Computed values

formula; space group; case; theory; remark; result
InGa₅N₃As₃; Pmm2, No. 25; -; GGA-PBEsol; -; "density of electronic states g(E) within roughly 0.4 eV on either side of the Fermi level 0.057 states/eV per atom; G_VRH 53.90 GPa; Young's modulus (Voigt–Reuss–Hill average) 136.7 GPa; Poisson's ratio (Voigt–Reuss–Hill average) 0.268; theoretical Vickers hardness (Hv, empirical model) 8.139 GPa; longitudinal sound velocity vl (polycrystalline) 5.361 km/s"
RuRh₂In₃; I4/mmm, No. 139; -; r2SCAN+rVV10; -; density of electronic states g(E) within roughly 0.4 eV on either side of the Fermi level 0.302 states/eV per atom
PdPtCu₄Zn₆; I4/mmm, No. 139; -; HISS; -; density of electronic states g(E) within roughly 0.4 eV on either side of the Fermi level 0.240 states/eV per atom
ZrRuSi; Pnma, No. 62; uniaxially strained by +2.4% along [001]; HSE; -; density of electronic states g(E) within roughly 0.4 eV on either side of the Fermi level 0.251 states/eV per atom
ScNbMnFe; F4̄3m, No. 216; -; r²SCAN; -; "density of electronic states g(E) within roughly 0.4 eV on either side of the Fermi level 1.034 states/eV per atom; spin polarization ratio near the Fermi energy -36.84 %; maximum site-projected spin moment 2.244 μB"
CeAgCd2; Fm-3m; -; OFR2; -; "density of electronic states g(E) within roughly 0.4 eV on either side of the Fermi level 0.976 states/eV per atom; spin polarization ratio near the Fermi energy 45.79 %; maximum site-projected spin moment 0.880 μB"
ordered BaMg₂Zn₀.₅Cd₀.₅Cu; P4mm, No. 99; -; v2-sregTM; doubtful; density of electronic states g(E) within roughly 0.4 eV on either side of the Fermi level 0.618 states/eV per atom
1T-TaS2; P-3m1; -; LDA+SOC; -; "density of electronic states g(E) within roughly 0.4 eV on either side of the Fermi level 0.433 states/eV per atom; ΔE (vs. Fmm2 phase) 15.97 meV/atom"
MoCu; Pnma, No. 62; -; GGA-PBEsol; -; "density of electronic states g(E) within roughly 0.4 eV on either side of the Fermi level 0.684 states/eV per atom; ΔE (vs. Pmma phase) 11.01 meV/atom"
Nb₄Mn₄Ni₄Tl₃Ga; P4̄3m, No. 215; -; PBEsol+SOC; not the ground state; "density of electronic states g(E) within roughly 0.4 eV on either side of the Fermi level 1.164 states/eV per atom; maximum site-projected spin moment 1.751 μB; maximum absolute m_orb over all atomic sites 0.016 μB"
TiNiPt₂AlGa; Amm2, No. 38; -; GGA-PBEsol; -; "density of electronic states g(E) within roughly 0.4 eV on either side of the Fermi level 0.691 states/eV per atom; total energy with respect to the Pmm2 configuration with 0% unlike-atom pairs 2.547 meV/atom"
LaYIr2Zn; Pmmn; at 6 GPa; r²SCAN; -; density of electronic states g(E) within roughly 0.4 eV on either side of the Fermi level 0.516 states/eV per atom
PdInF₆; P1̄, No. 2; -; r²SCAN; -; density of electronic states g(E) within roughly 0.4 eV on either side of the Fermi level 0.378 states/eV per atom
ScTaPd6; Cmmm; -; GGA-PBEsol; -; "density of electronic states g(E) within roughly 0.4 eV on either side of the Fermi level 0.499 states/eV per atom; energy relative to the ordered P4/mmm structure 0.845 meV/atom"
Zr₄Fe₇Ge₆; Im3̄m, No. 229; biaxially strained by +4.5% in the (001) plane, cell otherwise fixed; r²SCAN; -; "density of electronic states g(E) within roughly 0.4 eV on either side of the Fermi level 0.719 states/eV per atom; spin polarization ratio near the Fermi energy -45.92 %; maximum site-projected spin moment 2.975 μB; elastic strain energy 47.77 meV/atom; average in-plane normal stress (+ tensile, − compressive) 10.53 GPa"
TaNbW2Co8; P3m1; -4.5% uniaxial strain along [1-100]; MS1; -; density of electronic states g(E) within roughly 0.4 eV on either side of the Fermi level 1.240 states/eV per atom
HfZr₂TaSe₈; P2/m, No. 10; uniaxially strained by +2.4% along [100]; rev-vdW-DF2; -; "density of electronic states g(E) within roughly 0.4 eV on either side of the Fermi level 0.327 states/eV per atom; elastic strain energy 4.609 meV/atom; longitudinal stress in uniaxial tension (+) or compression (−) 2.570 GPa"
ordered Ga₁.₅Al₁.₅N₂P; P3m1, No. 156; uniaxially strained by -4.5% along [112̄0]; revTPSS; -; density of electronic states g(E) within roughly 0.4 eV on either side of the Fermi level 0.096 states/eV per atom
Ti₆NbWFe₄; I4/mmm, No. 139; -; LDA; -; density of electronic states g(E) within roughly 0.4 eV on either side of the Fermi level 0.776 states/eV per atom
IrCoPbO₆; P3̄1m, No. 162; -; GGA-PBEsol; -; "density of electronic states g(E) within roughly 0.4 eV on either side of the Fermi level 0.685 states/eV per atom; spin polarization ratio near the Fermi energy -15.15 %; maximum site-projected spin moment 0.467 μB"
Fe₃Pt₂PdNi₆; Pmm2, No. 25; at 10 gigapascals; r2SCAN-L; -; "density of electronic states g(E) within roughly 0.4 eV on either side of the Fermi level 0.808 states/eV per atom; spin polarization ratio near the Fermi energy -60.97 %; maximum site-projected spin moment 3.038 μB"
MnRuCoGa; R3m, No. 160; at the lattice parameters of MnRuIrGa; HSE; -; "density of electronic states g(E) within roughly 0.4 eV on either side of the Fermi level 0.352 states/eV per atom; spin polarization ratio near the Fermi energy -0.45 %; maximum site-projected spin moment 4.017 μB"
Sn2Ta2SSe7; P3m1; +0.8% biaxial strain in the (0001) plane; MS0; -; density of electronic states g(E) within roughly 0.4 eV on either side of the Fermi level 0.331 states/eV per atom
Ta4MoRuC2N4; Cm; -; r²SCAN; -; density of electronic states g(E) within roughly 0.4 eV on either side of the Fermi level 0.406 states/eV per atom